Calculated properties

[PBE+U] Gd2Y2Fe3C6 [R-3m, #166]: lattice parameter a = 5.515 Å, lattice parameter c = 21.76 Å